Crystal; Space group; Theory; Result
Bi7Ag3S12; C2/m, monoclinic; r²SCAN; "electron effective mass along the b axis 0.16 mₑ; electron m* at 5° relative to the a axis 0.75 mₑ; conduction-band effective mass at 5° from the normal to the (001) plane 2.4 mₑ"
Zn2Ca3Sb4; C2/m, monoclinic; r2SCAN+rVV10; DOS at EF with SOC 0.16 per eV per atom